Crystal; Case; Method; Result
intermediate of the gas-phase ligand exchange Ir(acac)(CO)2 + SiH2Cl2 → IrH(CO)2 + SiHCl2OC(CH3)(CHC(CH3)(O)); "singlet, whose only reacting bonds are the old Ir-O and the new Ir-H, off the path; acac: acetylacetonate"; ωB97X-D3(BJ); "entropy with respect to the infinitely separated reactants (298 K, 1 bar) -159.5 J/(mol K); length of the additional Ir-Si bond between the two reactants 2.32 Å; Mayer bond order for the additional inter-reactant Ir-Si bond 0.92; Σq_Hirshfeld (atoms of reactant 1) 0.20 e"
ligand-exchange intermediate for CuI(g) + AlH3(g) → CuH(g) + AlH2I(g); spin singlet, original and newly formed bonds coexisting; ωB97X-D3(BJ); "entropy with respect to the infinitely separated reactants (298 K, 1 bar) -128.9 J/(mol K); length of the additional Cu-Al bond between the two reactants 2.44 Å; Mayer bond order for the additional inter-reactant Cu-Al bond 0.38; Σq_Hirshfeld (atoms of reactant 1) 0.21 e"
prereaction complex for MoOF4(g) + SiH3OH(g) → MoO(OSiH3)F3(g) + HF(g); "singlet; second reactant: a molecular model of a lone silanol, in its smallest model; surface modeled: silica"; ωB97X-D3(BJ); "entropy with respect to the infinitely separated reactants (298 K, 1 bar) -144.9 J/(mol K); Σq_Hirshfeld (atoms of reactant 1) -0.13 e"
reactant complex of the gas-phase reaction HfCpCl3 + Si(NH2)(OSiH3)3 → Hf(NH2)CpCl2 + SiCl(OSiH3)3; "singlet; second reactant: a molecular model of an amino group on oxide; surface modeled: silicon oxynitride"; ωB97X-D3(BJ); "entropy with respect to the infinitely separated reactants (298 K, 1 bar) -268.9 J/(mol K); length of the additional Hf-O bond between the two reactants 2.37 Å; Mayer bond order for the additional inter-reactant Hf-O bond 0.24; Σq_Hirshfeld (atoms of reactant 1) -0.16 e"